DFT results

SrFeTeO6 (P-31c, no. 163) by r²SCAN + SOC -> orbital moment of Fe with magnetisation in the [0 1 −0.37] direction 0.001 Bohr magnetons, orbital moment of Fe with magnetisation in the [0 1 0.61] direction 0.015 Bohr magnetons
Ti3VTe8 (R-3m, no. 166) by r²SCAN + SOC -> orbital magnetic moment of vanadium with spins along [110] -0.028 Bohr magnetons
Rh2NiSb (P4/mmm, no. 123) by r²SCAN + SOC -> rhodium orbital moment m_orb for S ∥ c 0.006 Bohr magnetons, antimony orbital moment m_orb for S ∥ c 0.002 Bohr magnetons, rhodium orbital moment m_orb for S ∥ a 0.009 Bohr magnetons, nickel orbital moment m_orb for S ∥ a 0.033 Bohr magnetons, antimony orbital moment m_orb for S ∥ a 0.003 Bohr magnetons
WFe5Al2 (I4/mmm, no. 139) by r²SCAN + SOC -> orbital moment of Al with magnetisation in the [0 1 0.17] direction -0.003 Bohr magnetons, aluminum orbital moment m_orb for S ∥ a -0.001 Bohr magnetons
Mg2Sc3CrS8 (R-3m, no. 166) by r²SCAN + SOC -> chromium orbital moment m_orb for S ∥ c -0.018 Bohr magnetons, chromium orbital moment m_orb for S ∥ a -0.018 Bohr magnetons
Mn4Fe2SnSi (P-4m2, no. 115) by r²SCAN + SOC -> Fe orbital magnetic moment (spin quantization axis along b) 0.050 Bohr magnetons, Sn orbital magnetic moment (spin quantization axis along b) 0.001 Bohr magnetons, iron orbital moment m_orb for S ∥ a 0.049 Bohr magnetons, tin orbital moment m_orb for S ∥ a 0.002 Bohr magnetons
Y2MnNi4Ge3 (P-4m2, no. 115) by r²SCAN + SOC -> manganese orbital moment m_orb for S ∥ c 0.015 Bohr magnetons, manganese orbital moment m_orb for S ∥ a 0.014 Bohr magnetons
CaCoBN (P4/nmm, no. 129) by r²SCAN + SOC -> boron orbital moment m_orb for S ∥ c -0.002 Bohr magnetons, boron orbital moment m_orb for S ∥ a -0.001 Bohr magnetons
Mn2PtTe6 (P-31m, no. 162) by r²SCAN + SOC -> platinum orbital moment m_orb for S ∥ c 0.002 Bohr magnetons, tellurium orbital moment m_orb for S ∥ c 0.026 Bohr magnetons, orbital magnetic moment of platinum with spins along [1 −1 0] -0.009 Bohr magnetons, orbital magnetic moment of tellurium with spins along [1 −1 0] 0.022 Bohr magnetons
MnFe4Al3 (P4/mmm) by r²SCAN + SOC -> manganese orbital moment m_orb for S ∥ c 0.004 Bohr magnetons, manganese orbital moment m_orb for S ∥ a 0.009 Bohr magnetons
Cr8Mn (I4/mmm, no. 139) by r²SCAN + SOC -> manganese orbital moment m_orb for S ∥ c 0.007 Bohr magnetons, manganese orbital moment m_orb for S ∥ a 0.007 Bohr magnetons
LaCrSi3 (P63/mmc) by r²SCAN + SOC -> lanthanum orbital moment m_orb for S ∥ c -0.007 Bohr magnetons, chromium orbital moment m_orb for S ∥ c 0.002 Bohr magnetons, chromium orbital moment m_orb for S ∥ a 0.004 Bohr magnetons
CaMg2Co9 (R-3m, no. 166) by r²SCAN + SOC -> calcium orbital moment m_orb for S ∥ c -0.007 Bohr magnetons
Cr3NiSb4 (P-3m1, no. 164) by r²SCAN + SOC -> nickel orbital moment m_orb for S ∥ c 0.027 Bohr magnetons
LaCrGa5 (P4/mmm, no. 123) by r²SCAN + SOC -> chromium orbital moment m_orb for S ∥ a -0.017 Bohr magnetons
Co3Ni2Pt4 (C2/m) by r²SCAN + SOC -> orbital moment of Ni with magnetisation in the [1 0 0.38] direction 0.025 Bohr magnetons, Ni orbital magnetic moment (spin quantization axis along b) 0.024 Bohr magnetons
Y6VBi2 (P-62m) by r²SCAN + SOC -> bismuth orbital moment m_orb for S ∥ c 0.007 Bohr magnetons, bismuth orbital moment m_orb for S ∥ a 0.009 Bohr magnetons
CdZnMnTe3 (Imm2, no. 44) by r²SCAN + SOC -> orbital moment of Mn with magnetisation in the [−0.23 1 0] direction 0.027 Bohr magnetons, orbital moment of Mn with magnetisation in the [1 0.22 0] direction 0.026 Bohr magnetons
CoPt3 (C2/m, no. 12) by r²SCAN + SOC -> orbital moment of Co with magnetisation in the [−0.06 0 1] direction 0.070 Bohr magnetons, Co orbital magnetic moment (spin quantization axis along b) 0.041 Bohr magnetons
Sc2HfCo3 (P-3m1, no. 164) by r²SCAN + SOC -> hafnium orbital moment m_orb for S ∥ c -0.001 Bohr magnetons
Ti3TaFe8 (R3m, no. 160) by r²SCAN + SOC -> tantalum orbital moment m_orb for S ∥ c 0.007 Bohr magnetons, tantalum orbital moment m_orb for S ∥ a -0.002 Bohr magnetons
YFe4Ge2 (P4_2/mnm, no. 136) by r²SCAN + SOC -> yttrium orbital moment m_orb for S ∥ c -0.015 Bohr magnetons, iron orbital moment m_orb for S ∥ c 0.062 Bohr magnetons, yttrium orbital moment m_orb for S ∥ a -0.015 Bohr magnetons, iron orbital moment m_orb for S ∥ a 0.067 Bohr magnetons
MgFe2Al9 (P6/mmm, no. 191) by r²SCAN + SOC -> iron orbital moment m_orb for S ∥ c 0.019 Bohr magnetons, iron orbital moment m_orb for S ∥ a 0.021 Bohr magnetons
Fe2RhO (P3m1, no. 156) by r²SCAN + SOC -> rhodium orbital moment m_orb for S ∥ c 0.056 Bohr magnetons, oxygen orbital moment m_orb for S ∥ c 0.002 Bohr magnetons, rhodium orbital moment m_orb for S ∥ a 0.064 Bohr magnetons, oxygen orbital moment m_orb for S ∥ a 0.000 Bohr magnetons
TaVRh2 (P4/mmm, no. 123) by r²SCAN + SOC -> vanadium orbital moment m_orb for S ∥ c 0.015 Bohr magnetons
VFeNiPt (I-4m2) by r²SCAN + SOC -> nickel orbital moment m_orb for S ∥ a 0.011 Bohr magnetons, platinum orbital moment m_orb for S ∥ a 0.069 Bohr magnetons
Hf6FeSi2 (P-62m, no. 189) by r²SCAN + SOC -> iron orbital moment m_orb for S ∥ c 0.041 Bohr magnetons
FeCo6 (R-3) by r²SCAN + SOC -> iron orbital moment m_orb for S ∥ c 0.051 Bohr magnetons, iron orbital moment m_orb for S ∥ a 0.052 Bohr magnetons
V2IrPt8 (C2/m, no. 12) by r²SCAN + SOC -> orbital moment of V with magnetisation in the [1 0 −0.14] direction 0.066 Bohr magnetons, orbital moment of Ir with magnetisation in the [1 0 −0.14] direction 0.051 Bohr magnetons, V orbital magnetic moment (spin quantization axis along b) 0.073 Bohr magnetons, Ir orbital magnetic moment (spin quantization axis along b) 0.019 Bohr magnetons
VFe4Rh (Cmmm, no. 65) by r²SCAN + SOC -> rhodium orbital moment m_orb for S ∥ c 0.054 Bohr magnetons, Rh orbital magnetic moment (spin quantization axis along b) 0.046 Bohr magnetons
NiIr2Pt (I-4m2, no. 119) by r²SCAN + SOC -> nickel orbital moment m_orb for S ∥ c 0.007 Bohr magnetons, platinum orbital moment m_orb for S ∥ c 0.018 Bohr magnetons, orbital magnetic moment of nickel with spins along [110] -0.003 Bohr magnetons, orbital magnetic moment of platinum with spins along [110] 0.018 Bohr magnetons
La2CoZnN (P4/mmm, no. 123) by r²SCAN + SOC -> lanthanum orbital moment m_orb for S ∥ c -0.005 Bohr magnetons, lanthanum orbital moment m_orb for S ∥ a -0.006 Bohr magnetons